Within r2SCAN, the (10-11) surface plane of Ni8MnMg3 (R3m) is found to have a specific surface energy of 1.83 J/m². Within r2SCAN, the (101) surface plane of Ir5NiSc2B2 (P4/mbm) (spin-paired calculation) is found to have a workfunction of 3.93 eV. Within r2SCAN, Ga3Fe2 (P-3m1) is found to have a bulk modulus of 108 GPa. A S_i center in Al4BaO7 (Pnma) was studied in r²SCAN, against HSE06's band edges, where its donor ionization energy equals 3.61 eV, its acceptor level above the VBM equals 3.91 eV and its energy separation between the deepest defect level and the nearest band edge equals 2.42 eV. A Cu_i center in Ti5BaO11 (P2_1/c) was studied in the study of a defect (r²SCAN, against HSE06's band edges), where its defect formation energy for a midgap Fermi level, minimized over the allowed atomic chemical potentials equals -0.53 eV and its formation energy of interstitial Cu at mid-gap, referenced to elemental Cu equals -0.53 eV. FeB2 (Pnma) was studied in r²SCANh, where its theoretical direct gap E_g^dir equals 1.37 eV, its calculated density equals 6.14 g cm⁻³ and its formation energy with respect to competing phases equals 148 meV atom⁻¹. The (0001) surface plane of PrLiP (P6_3/mmc) was studied in r2SCAN (remark: on the Pr side of (0001), C next to Pr, H to Li and Pr), where its E_ads(dissociated CH4, adjacent fragments, r2SCAN) equals -1.29 eV. Within PBE0, ordered Sr0.75Ca0.25Mg2P2O8 (P-3) is found to have a cell volume per atom of 13.8 Å3/atom. Within r²SCAN+rVV10, a Vac_Ag[0] center in AgLaTe2 (P2/m) is found to have a M_tot(with vacancy) − M_tot(pristine) of 0.00 μ_B. CdAg4Ge2S7 (Cc) was studied in HSE06, where its theoretical band-gap energy equals 1.90 eV. RuMnAs2 (P2_1/m) was studied in r2SCAN, where its cell volume per atom equals 16.1 Å3/atom. Within r²SCANh, Cu3Nb2O8 (P-1) is found to have a net magnetic moment μ of 0.00 μ_B/atom.